Simulation summary

When GaCrNbO6 (space group #102) is calculated with r2SCAN+U, the width of the fully spin-polarized energy window below the VBM is 0.25 eV and the onset of opposite-spin states above the bottom of the conduction band is 1.66 eV.